Calculated properties

RuCp2 adsorbate on the bare W(110) surface, adsorbed without dissociation, 0.88/nm²
functional: r2SCAN+rVV10
remark: partly dissociated, with a bond stretched by over 18%
largest change in Ru-C bond length on adsorption: 2.486 Å
largest change in C-C bond length on adsorption: 0.141 Å
largest change in C-H bond length on adsorption: 0.018 Å